MACE-MPA-0+D3(BJ) (machine-learned potential) gives monoclinic Mg$_{5}$ZnO$_{6}$ in #12 a volume of 9.4 Å³/atom.
PBEsol gives rhombohedral LiAgF$_{2}$ in #166 a volume of 11.7 Å³/atom.